Simulation summary

Cu$_{4}$CsSe$_{3}$ (#123), cell and coordinates from the r²SCAN meta-GGA by GGA-PBEsol => average carrier speed at the Fermi level 3.09 ×10⁵ m/s
Ga$_{3}$Co (#136), cell and coordinates from the r²SCAN meta-GGA by HSE06 hybrid DFT => average carrier speed at the Fermi level 6.02 ×10⁵ m/s
GaRhLi$_{2}$ (#216), cell and coordinates from the r²SCAN meta-GGA by GGA-PBEsol => average carrier speed at the Fermi level 8.23 ×10⁵ m/s
LiB (#194), cell and coordinates from the r²SCAN meta-GGA by GGA-PBEsol (remark: the lattice has imaginary phonons at 295 K in one or more functionals) => average carrier speed at the Fermi level 8.06 ×10⁵ m/s
β-Ta$_{2}$N, cell and coordinates from the r²SCAN meta-GGA by r2SCAN meta-GGA => average carrier speed at the Fermi level 5.47 ×10⁵ m/s
HfRh3 (Pm-3m), r2SCAN structure by r2SCAN meta-GGA => average carrier speed at the Fermi level 5.73 ×10⁵ m/s
TiZrAs (#139), cell and coordinates from the r²SCAN meta-GGA by HSE06 hybrid DFT => average carrier speed at the Fermi level 5.33 ×10⁵ m/s
antiperovskite La3InN (Pm-3m), r2SCAN structure by r2SCAN+SOC (remark: without dispersion, so weakly bound layers or chains may lie too far apart) => average carrier speed at the Fermi level 4.79 ×10⁵ m/s